Simulation summary

r2SCAN+rVV10 gives Zr2P3S (space group P4/nmm) an energy of formation of -1.27 eV/atom.
r2SCAN+U gives Li4Ni4FeO9 (space group C2/m) a density of 5.02 g/cm³, an energy above competing phases of 34 meV/atom and a states at Fermi level of 0.10 per eV per atom.
at 1064 nm, r2SCAN carried to HSE06's gap by Miller's rule predicts that Pb3V4O13 (space group P3) (wavelength: 1064) has a phase-matched effective d at 1064 nm in the best direction of 0.00 pm/V, a phase-matched d²/n³ at 1064 nm of 0.00 pm²/V², a powder's d at 1064 nm of 7.90 pm/V and a largest d for like polarisations at 1064 nm of 10.85 pm/V.
r2SCAN meta-GGA predicts that CaZn2 (space group Imma) has a volume of 20.6 Å³/atom.
HSE06 hybrid DFT gives Pb3Ti2O7 (space group Imm2) a theoretical band gap of 3.32 eV.
r2SCAN meta-GGA gives ScZrPS (space group P4/mmm) a net moment of 0.00 μB/atom.
DD-RSH-CAM with spin-orbit coupling gives MgGa2Te4 (space group I-4) a theoretical excess of the least direct gap over the band gap by DD-RSH-CAM of 0.30 eV.
HSE06 hybrid DFT predicts that LiSb5S8 (space group P-1) has a theoretical band gap of 1.82 eV.
time-dependent LDA predicts that RbLi2P (space group Pmmn) has a main peak of electron energy loss by TDDFT of 10.2 eV.
HSE06 hybrid DFT predicts that Na2TeO4 (space group Cmmm) has a theoretical band gap of 3.72 eV.
HSE06 hybrid DFT predicts that Na2(NO2)(NO3) (space group P1) has a theoretical band gap of 4.35 eV.
a calculation of effective masses (r2SCAN on HSE06's structure, without spin-orbit coupling) gives Tl3AsO4 (space group Imm2) a hole mass in the lightest direction of 1.53 mₑ, a hole mass in the heaviest direction of 8.51 mₑ, a holes' distance to the next band at their edge of 0.38 eV, an electrons' least distance to the next band, among the states near their edge of 1.32 eV and a holes' least distance to the next band, among the states near their edge of 0.29 eV.
r2SCAN meta-GGA predicts that TcRu3B6 (space group P3m1) has a volume of 9.4 Å³/atom.
r2SCAN meta-GGA gives Tl3Sb (space group I4/mmm) an energy of formation of -0.01 eV/atom.
r2SCAN+rVV10, from the optical spectrum gives BaSb8 (space group P4/mmm) a plasma energy of the free electrons of 7.04 eV.
r2SCAN+rVV10, from the Fermi surface predicts that KScI3 (space group P6_3/mmc) has a mean plasma frequency of 1.80 eV.